compound & symmetry & method & E_f [eV per atom] \\
\hline
ordered CuGa0.25Al1.75 & R3m, no. 160 & PBEsol & -0.2 \\
ordered Sc0.5In0.5N & P4/nmm, no. 129 & PET-MAD-S 1.6 (machine-learned potential) & -1.1 \\